First-principles data

slab model of the monoclinic ZrO2 (111) surface (P21/c, free-standing, 8 cation layers), bare / one-shot HSE06 on r²SCAN+rVV10 orbitals and geometries (remark: not checked against measurements; the k-mesh can miss a band edge) / ionisation energy (mean of both faces): 7.86 eV / electron affinity (mean of both faces): 2.58 eV / theoretical band gap (counting any surface states): 5.28 eV
slab model of the monoclinic HfO2 (010) surface (P21/c, free-standing, 6 cation layers), with 1 HCl taken up on each face per 26 Å² cell / one-shot HSE06 on r²SCAN+rVV10 orbitals and geometries (remark: not checked against measurements; sensitive to the arrangement of H; the k-mesh can miss a band edge) / ionisation energy (mean of both faces): 8.67 eV / electron affinity (mean of both faces): 3.19 eV / theoretical band gap (counting any surface states): 5.48 eV
slab model of the monoclinic Hf0.5Zr0.5O2 (-101) surface (P21/c, free-standing, 16 cation layers), Hf and Zr in alternate planes, bare / one-shot HSE06 on r²SCAN+rVV10 orbitals and geometries (remark: this method missed its lab check; the k-mesh can miss a band edge) / ionisation energy (from the bulk band edge, mean of both faces): 7.62 eV